CH2OH(ads) on Mo(111)
functional: rev-vdW-DF2
remark: this method missed its lab check
formation energy (against CH4(g), H2O(g) and H2(g)): 0.50 eV

solid Nb(C5Me5)(C7H7) (C7H7 has SMILES C1=CC=C[CH-]C=C1), molecular crystal, space group Pnma, 4 formula units per primitive cell, hypothetical packing copied from the Ta analogue, an ordered model of a disordered crystal
functional: r²SCAN+rVV10//rev-vdW-DF2
remark: the same calculation in rev-vdW-DF2 missed its lab check on differences between like compounds
static sublimation energy (no vibrations): 118.7 kJ/mol
sublimation enthalpy at 298 K (estimated as the static energy minus 2RT): 113.7 kJ/mol